First-principles data

Formula  System  Functional  Remark  Quadrupole coupling C_Q of ¹⁷O [MHz]
low-density a-InGaZnO$_4$ (ρ = 4.75 g/cm³)  O atom (bonded to 1 In, 1 Ga and 2 Zn at 1.86 to 2.19 Å), quenched structure 3, no defects  r2SCAN with semicore states  such values missed their lab check; a learned potential made the glass; the sign means little, as η is near 1  1.73